Calculated properties

Compound  System  Functional  Remark  Calculated band-gap energy (counting any defect levels) [eV]
N-doped Pca2₁ Hf0.5Zr0.5O2 with N substituting on 3.12% of the anion sublattice and compensating O vacancies on 1.56% of O sites  epitaxially strained to the (111) plane of the polar phase at -2% biaxial strain, in its own lowest-energy orientation, single Hf16Zr16O61N2 SQS  LDA  not checked against measurements  3.30